[r²SCAN+rVV10 with HSE06 band edges] orthorhombic Sb2Se3 (space group Pnma), interstitial F, in the growth that favours it most, with chemical potentials relative to the elements of -3.12 eV for F (remark: a lower state may be missing; not checked against measurements): formation energy with Fermi level at valence band top (charge +1) = 0.55 eV, formation energy with Fermi level at valence band top (charge -1) = 1.14 eV, formation energy with Fermi level in mid gap = 0.43 eV
[r²SCAN+rVV10 on rescaled rev-vdW-DF2 geometries] Ir in place of one Ni atom 5.0 Å below the Ni/Si-terminated NiSi(010) surface, axes b < a < c (remark: the same calculation in rev-vdW-DF2 missed its lab check on pure metals): substitution energy (Ir taken from solid Ir, Ni returned to ferromagnetic solid Ni) = -0.43 eV
[DFT-r2SCAN] F-43m InSb host with beryllium incorporated at 1.56% of the indium lattice positions (2.3×10²⁰ cm⁻³), ordered neutral dopants, lattice constants fixed at pristine r2SCAN+rVV10 values (remark: not checked against measurements): change from spin-orbit coupling in the Fermi level's depth in the band (undoped host with as many holes in rigid bands) = 0.124 eV
[DFT-r2SCAN] W (space group Im-3m), C-O pair (interstitial C and interstitial O), 108-site supercell (remark: not checked against measurements; the interaction reaches far, so further shells and periodic images may matter; only an order of magnitude, with no vibrational entropy): log10 of the equilibrium pairing constant (the pairs' concentration over the product of the lone atoms', all per host atom, in dilute solution at 100 °C) = 8.1, log10 of the equilibrium pairing constant (the pairs' concentration over the product of the lone atoms', all per host atom, in dilute solution at 400 °C) = 4.6
[r²SCAN with HSE06 band edges] hexagonal germanium oxide, Au(i) center, atoms exchanged with reservoirs of the pure elements (remark: a lower state may be missing; not checked against measurements): formation energy with Fermi level in mid gap = 2.06 eV, most stable charge with Fermi level in mid gap = 1 e
[RPBE//rev-vdW-DF2] AlH(CH3)2* → Al(CH3)2* + H* on Ir-precovered Al/Ir-terminated IrAl(110) (15.6 Ir/nm²), periodic surface cell of 1.02 square nanometres (remark: the clean surface was searched harder than the layer; the clean surface's value is doubtful): energy of the transition state less that on the clean surface, both relative to the gas = -0.16 eV
[optB88-vdW//rev-vdW-DF2] reaction Ir(C2H4)2(acac)* → Ir(C2H4)(acac)* + C2H4* on Ir(100), acac: acetylacetonate (remark: the same calculation in rev-vdW-DF2 missed its lab check; it probably has a faster way to split): activation barrier from the adsorbed reactant = 0.15 eV, energy of the transition state relative to the gas-phase reactant = -3.31 eV
[r²SCAN+rVV10 on rev-vdW-DF2 geometries] bare Co(0001) substrate, ordered monolayer of the phosphonic acid C11H26NO3P (R-PO(OH)2 → RPO3H* + ½ H2, R = 11-aminoundecyl), molecular coverage 3.81 nm⁻², 1 per periodic cell (remark: this kind of calculation missed its lab check; such changes were mostly too negative): change in work function on coating = -2.55 eV